Computed values

formula & case & theory & remark & lower limit of lg of the ratio of uptake rates, Ru(0001) over hydroxylated Si3N4, at 250 °C & lower limit of lg of the ratio of uptake rates, Ru(0001) over hydroxylated Si3N4, at 350 °C & upper-bound log₁₀ uptake-rate ratio, Ru(0001)/hydroxylated Si3N4, at 250 °C & upper-bound log₁₀ uptake-rate ratio, Ru(0001)/hydroxylated Si3N4, at 350 °C \\
\hline
Ru(0001) (bare) vs. β-Si3N4(0001) (OH: 6.0 nm⁻², NH: 6.0 nm⁻²) & initial uptake of tricarbonyl(trimethylenemethane)ruthenium after the inhibitor bis(dimethylamino)dimethylsilane (100 Pa; a layer with a one-molecule gap in each cell wherever it stays), at 10 Pa precursor & transition-state theory on r2SCAN+rVV10 (no better than guessing on published processes) & this method missed its lab check on sticking probabilities; first steps on ideal surfaces, not a film's selectivity; the limits are for a further step that takes 1 s or no time; the slab has a lower form; this approach missed its lab check on selectivity; uptake on Ru(0001) may be too high & 12.7 & 11.4 & 14.3 & 12.6 \\